First-principles data

rev-vdW-DF2 gives the band of the Si-O stretch of O bonded to Hf and Si (one mode per cell) at the reacting site before the step O-H* + O-Hf(NEtMe)3* → (O)2Hf(NEtMe)2* + HNEtMe (earlier: Hf(NEtMe)4 binds at O-H and loses NEtMe as HNEtMe) on amorphous SiO2 surface model (OH coverage = 4.1 nm⁻²) (1.5 nm² cell) (remark: one small patch, and a learned potential made the glass) a mean internuclear distance r of the bonds taking part in the stretch of 1.626 angstrom.
r2SCAN+rVV10 predicts that the band of the symmetric Mo-Cl stretch of Cl bonded to Mo (mixed with the motion of the slab's own bonds; one mode per cell) at the reacting site after the step Si-H* + MoCl5 → Si-MoCl4* + HCl on Si(100)-(2×1):H with one H bonded to each Si of every dimer (1.2 nm² cell) (remark: the product may have lower forms) has a mean internuclear distance r of the bonds taking part in the stretch of 2.255 angstrom and a longitudinal interatomic force constant (Cartesian IFC) of the bond of 13.0 eV/Å².